* a-Al2O3-coated a-InGaZnO4, added S atom (bonded to 1 O at 1.67 Å, 1 Ga at 2.28 Å and 1 In at 2.57 Å; 1.6 Å into the amorphous InGaZnO4 from the interface) at an O vacancy with added S (charge +2; 1.6 Å into the amorphous InGaZnO4 from the interface) in a stack: r2SCAN ΔSCF on HSE06 geometries (remark: atoms' shifts narrowly missed their lab check; one small model of the interface) S 2p3/2 peak position (binding energy, amorphous InGaZnO4 VBM at zero, calibrated to one experimental peak) 162.26 eV
* α-cristobalite SiO2(101) with 4.9 OCH3 per nm², S atom (in C2H5S; bonded to C, and to C of the surface; accepting an H bond from O) of reacted EtSH (split into C3H8S (with CH3 from the slab, with no bond to the surface) and H (on O)), coverage 0.61 per nm²: HSE06 ΔSCF on r2SCAN+rVV10 geometries (remark: its lab check passed, but had no case like this; other products may be lower) S 2p3/2 BE (vs. E_vac of the adsorbate-free surface, one-point calibration to experiment) 168.13 eV
* hydroxyl-covered monoclinic ZrO2(-111) with a bridging OH density of 4.5 × 10¹⁴ cm⁻², S atom (bonded to H and C, and to Zr of the surface; donating an H bond to O) of intact adsorbed HexSH, coverage = 0.75/nm2: HSE06 ΔSCF on r2SCAN+rVV10 geometries (remark: its lab check passed, but had no case like this; at best metastable, as a reacted form is lower) S 2p3/2 BE (vs. E_vac of the adsorbate-free surface, one-point calibration to experiment) 168.35 eV
* zinc-blende ZnS(110) with a monolayer of H2S (one per top-layer Zn) that is one-third dissociated to SH and H, S atom (in C2H6S; bonded to H and C, and to Zn of the surface; donating an H bond to S) of reacted EtSH (bonded to the surface, from which H2S came loose), coverage = 0.82/nm2: HSE06 ΔSCF on r2SCAN+rVV10 geometries (remark: its lab check passed, but had no case like this; the surface is metastable, as it has a lower form; other products may be lower) S 2p3/2 BE (vs. E_vac of the adsorbate-free surface, one-point calibration to experiment) 168.35 eV, sulfur 2p3/2 core-electron binding energy shift (ΔCEBE) from the same level in the substrate 1.99 eV